Computed values

monoclinic NiPdSi2 in P2_1/m | r2SCAN | centroid of the Ni-projected phonon DOS: 193 1/cm | centroid of the Pd-projected phonon DOS: 150 1/cm | centroid of the Si-projected phonon DOS: 293 1/cm
Mg2NbMoO6 in R3 | r²SCAN+U | rms atomic displacement of magnesium per Cartesian direction at 298 K: 0.075 angstrom | rms atomic displacement of niobium per Cartesian direction at 298 K: 0.056 angstrom | rms atomic displacement of molybdenum per Cartesian direction at 298 K: 0.054 angstrom | rms atomic displacement of oxygen per Cartesian direction at 298 K: 0.073 angstrom
tetragonal Tl9GdTe6 in I4/m | r²SCAN+rVV10 and PBEsol | ε_inf: 20.0 | ionic contribution to the dielectric constant: 37.2 | index of refraction (n): 4.47 | birefringence: 0.130 | normal-incidence reflectivity from ε∞: 0.402 | electronic polarizability: 107 Å³ per formula unit
triclinic V2Si4O11 in P-1 | r²SCAN+U | rms atomic displacement of vanadium per Cartesian direction at 298 K: 0.070 angstrom | rms atomic displacement of silicon per Cartesian direction at 298 K: 0.069 angstrom | rms atomic displacement of oxygen per Cartesian direction at 298 K: 0.091 angstrom
tetragonal Ba2TiSi2O8 in P4bm, positive charge carriers (holes) | HSE06+SOC | Seebeck coefficient α for a doping density of 1e+18/cm³ at 300 K: 756 uV/K | Seebeck coefficient α for a doping density of 1e+19/cm³ at 300 K: 557 uV/K | Seebeck coefficient α for a doping density of 1e+20/cm³ at 300 K: 359 uV/K | Seebeck coefficient α for a doping density of 1e+21/cm³ at 300 K: 158 uV/K
LiC5H3O2N4·2H2O in P1, holes | HSE06+SOC (remark: The holes are so heavy that they may hop rather than move in bands, which the calculation assumes) | Seebeck coefficient α for a doping density of 1e+18/cm³ at 300 K: 720 uV/K | Seebeck coefficient α for a doping density of 1e+19/cm³ at 300 K: 522 uV/K | Seebeck coefficient α for a doping density of 1e+20/cm³ at 300 K: 326 uV/K | Seebeck coefficient α for a doping density of 1e+21/cm³ at 300 K: 142 uV/K
monoclinic tin diiodide in C2/m, positive charge carriers (holes) | r²SCAN+SOC | Seebeck coefficient α for a doping density of 1e+18/cm³ at 300 K: 510 uV/K | Seebeck coefficient α for a doping density of 1e+19/cm³ at 300 K: 316 uV/K | Seebeck coefficient α for a doping density of 1e+20/cm³ at 300 K: 149 uV/K | Seebeck coefficient α for a doping density of 1e+21/cm³ at 300 K: 53 uV/K
LaCuOS in P4/nmm, electrons | r²SCAN+SOC | Seebeck coefficient α for a doping density of 1e+18/cm³ at 600 K: -561 uV/K | Seebeck coefficient α for a doping density of 1e+19/cm³ at 600 K: -363 uV/K | Seebeck coefficient α for a doping density of 1e+20/cm³ at 600 K: -173 uV/K | Seebeck coefficient α for a doping density of 1e+21/cm³ at 600 K: -52 uV/K
monoclinic LiBa2Fe2N3 in C2/c, absolute temperature 300 K | r2SCAN | frequency ω at which the normalized cumulative κL reaches 50%: 49 1/cm | frequency ω at which the normalized cumulative κL reaches 90%: 138 1/cm
trigonal SrBr2·6H2O in P321 | r²SCAN+rVV10 and r²SCAN | largest longitudinal piezoelectric stress constant: 0.01 C m⁻² | maximum longitudinal piezoelectric strain constant: 0.3 pC/N | highest shear-mode piezoelectric charge coefficient: 3.0 pC/N | magnitude of the hydrostatic piezoelectric coefficient dh: 0.0 pC/N | effective g33 along the optimum direction: 6.3 mV m/N | (k_t²)_max: 0.0 %
hexagonal Cs2I3O8(IO3) in P6_3 | HSE06 | ε_inf: 3.43 | index of refraction (n): 1.85 | birefringence: 0.119 | normal-incidence reflectivity from ε∞: 0.089 | electronic polarizability: 34.3 Å³ per formula unit
CrTi2S6 in C2/m, at 600 K | r²SCAN+rVV10 | median speed of heat-carrying phonons along the highest-κ direction: 3.3 km s⁻¹ | κ-weighted median phonon lifetime for transport along the most conductive direction: 7.3 ps
Ba2CaP2 in P21/c | r²SCAN+rVV10 | vibrational free energy F_vib at T = 50 K: 26 meV atom⁻¹ | vibrational free energy F_vib at T = 100 K: 20 meV atom⁻¹ | vibrational free energy F_vib at T = 200 K: -4 meV atom⁻¹ | vibrational free energy F_vib at T = 298 K: -39 meV atom⁻¹ | vibrational free energy F_vib at T = 600 K: -190 meV atom⁻¹ | vibrational free energy F_vib at T = 1000 K: -449 meV atom⁻¹
cinnabar-type mercuric selenide | r²SCAN+rVV10 and r²SCAN | C11: 41.9 GPa | C12: 10.7 GPa | C13: 19.3 GPa | C33: 51.6 GPa | C44: 19.6 GPa | C14: 10.3 GPa
triclinic vanadium dioxide in P-1, absolute temperature 300 K | r²SCAN+U | frequency ω at which the normalized cumulative κL of 100 nm grains reaches 50%: 97 1/cm | frequency ω at which the normalized cumulative κL of 100 nm grains reaches 90%: 339 1/cm
orthorhombic PbLa3VO8 in Cmcm, absolute temperature 600 K | r2SCAN | median group velocity of heat-carrying phonons along the direction of lowest thermal conductivity: 1.7 km s⁻¹ | median phonon lifetime (heat-carrying modes, minimum-κ direction): 6.2 ps